Computed values

Within r2SCAN+rVV10, orthorhombic Be1 La1 Rb1 Se3 (#63) is found to have a Vzz at the Rb nucleus of -1.39 ×10²¹ V/m², an EFG asymmetry parameter η at the Rb site of 0.88, a magnitude of CQ(Rb) of 4.49 MHz, a highest zero-field quadrupole resonance frequency of the Rb nuclei of 2.52 MHz, a Vzz at the La nucleus of 8.37 ×10²¹ V/m² and an EFG asymmetry parameter η at the La site of 0.49.
Within DFT (r2SCAN), tetragonal Au8 Mn1 (#139) is found to have a Vzz at the Mn nucleus of -0.51 ×10²¹ V/m², an EFG asymmetry parameter η at the Mn site of 0.43, a magnitude of CQ(Mn) of 4.04 MHz and a highest zero-field quadrupole resonance frequency of the Mn nuclei of 1.17 MHz.
KBaSbO4 (I4mm) was studied in DFT (r2SCAN), where its Vzz at the K nucleus equals 0.63 ×10²¹ V/m², its EFG asymmetry parameter η at the K site equals 0.00, its magnitude of CQ(K) equals 0.918 MHz, its highest zero-field quadrupole resonance frequency of the K nuclei equals 0.459 MHz, its Vzz at the Ba nucleus equals -5.15 ×10²¹ V/m² and its EFG asymmetry parameter η at the Ba site equals 0.00.
Within r2SCAN+rVV10, C32H28N2O6S2 (P-1) is found to have a Vzz at the N nucleus of -8.28 ×10²¹ V/m², an EFG asymmetry parameter η at the N site of 0.07, a magnitude of CQ(N) of 4.09 MHz, a highest zero-field quadrupole resonance frequency of the N nuclei of 3.14 MHz, a Vzz at the S nucleus of 17.5 ×10²¹ V/m² and an EFG asymmetry parameter η at the S site of 0.61.